Calculated properties

- CuCo4GaO8 (F-43m): r²SCAN theoretical band-gap energy 1.17 eV
- AgCdZnGaS4 (I-4): HSE theoretical band-gap energy 2.39 eV
- Bi3AsTe6 (R3m): HSE theoretical band-gap energy 0.79 eV
- WAl15Sb12As4 (R3m): r2SCAN+rVV10 theoretical band-gap energy 0.63 eV
- La2SiN3 (Cmce): r²SCAN theoretical band-gap energy 0.00 eV
- AsSe2 (C2/m): r2SCAN+rVV10 theoretical band-gap energy 0.72 eV
- Cu3NbTe4 (I-42m): HSE theoretical band-gap energy 0.42 eV
- trigonal Na4Ti5O12: HSE theoretical band-gap energy 4.24 eV
- Mn2ZnGa (P4/mmm): r²SCAN theoretical band-gap energy 0.00 eV
- indium oxyfluoride (InOF) (Fddd): HSE theoretical band-gap energy 3.13 eV
- Cd4BeTe5 (I-4): HSE theoretical band-gap energy 1.91 eV
- CsTbS2 (P63/mmc): r²SCAN (remark: 4f levels left out) theoretical band-gap energy 2.58 eV
- BiScO4 (P2/c): HSEsol theoretical band-gap energy 2.89 eV
- Na3AgO2 (Ibam): HSE theoretical band-gap energy 2.28 eV
- SrPdTeO6 (P312): HSE theoretical band-gap energy 3.43 eV
- Cs24Cr7NbO28 (P1): HSE theoretical band-gap energy 2.53 eV